Simulation summary

| Compound | Space group | System | Theory | Remark | Result |
|---|---|---|---|---|---|
| Sn interstitial in a-AlN | - | E_F = E_g/2 above the VBM | DD-PBE0 on r²SCAN geometries | not checked against measurements; a learned potential made the glass | most stable charge state 1 e |
| 4H-carborundum | P6₃mc, #186 | yttrium atom occupying a carbon lattice site (Y_{C}), 4H structure, Y displaced from the quasi-cubic C site on relaxation, defect charge +2, 1 unpaired spin, no electron-phonon scattering, defect density 1e20 cm^-3, orientationally averaged | HSE06 (partly with r²SCAN force constants) + T-matrix and Boltzmann transport | the same calculation in r2SCAN missed its lab check on dopants that give free carriers; the defect's scattering is probably a little low; leaves out scattering by the defect's spin or reorientation; from a small supercell, whose images affect the defect strongly | κ_L reduction at room temperature 76 %; 1/κ_defective − 1/κ_pristine at room temperature 6.6 m K/kW |